First-principles data

When HfNi5Sb (P4/mmm) is calculated with r2SCAN meta-GGA, the hyperbolic window width is 0.00 eV and the mean imaginary part of the interband dielectric function from 800 to 2500 nm is 44. We ran r2SCAN meta-GGA on tetragonal RhNi2Sb (P4/mmm) and found that its hyperbolic window width is 0.00 eV and its mean imaginary part of the interband dielectric function from 800 to 2500 nm is 46. When orthorhombic In3PdCa2 (Pmm2) is calculated with r2SCAN meta-GGA, the hyperbolic window width is 0.00 eV and the mean imaginary part of the interband dielectric function from 800 to 2500 nm is 21. We ran r2SCAN meta-GGA on tetragonal Au4La (I4/mmm) and found that its hyperbolic window width is 0.00 eV and its mean imaginary part of the interband dielectric function from 800 to 2500 nm is 29. We ran r2SCAN meta-GGA on CaBe2Ge2-type Ir2GdSi2 and found that its hyperbolic window width is 0.00 eV and its mean imaginary part of the interband dielectric function from 800 to 2500 nm is 32. When orthorhombic CuIr2Mg5 (Pbam) is calculated with r2SCAN meta-GGA, the hyperbolic window width is 0.00 eV and the mean imaginary part of the interband dielectric function from 800 to 2500 nm is 59. When monoclinic Sn2Au5Ge2 (C2/m) is calculated with r2SCAN meta-GGA, the hyperbolic window width is 0.00 eV and the mean imaginary part of the interband dielectric function from 800 to 2500 nm is 52. When trigonal La2CaTe3 (P-3m1) is calculated with r2SCAN+rVV10, the hyperbolic window width is 0.42 eV and the mean imaginary part of the interband dielectric function from 800 to 2500 nm is 11. We ran r2SCAN meta-GGA on Pd2MnIn (P4/mmm) and found that its hyperbolic window width is 0.00 eV and its mean imaginary part of the interband dielectric function from 800 to 2500 nm is 27. When NbO2 (P-1) is calculated with r2SCAN meta-GGA, the hyperbolic window width is 0.54 eV and the mean imaginary part of the interband dielectric function from 800 to 2500 nm is 4.9. When tetragonal Al2Zn9Y (I41/amd) is calculated with r2SCAN meta-GGA, the hyperbolic window width is 0.00 eV and the mean imaginary part of the interband dielectric function from 800 to 2500 nm is 78. When tetragonal PdNi3Sr2Sb4 (P-4m2) is calculated with r2SCAN meta-GGA, the hyperbolic window width is 0.00 eV and the mean imaginary part of the interband dielectric function from 800 to 2500 nm is 29.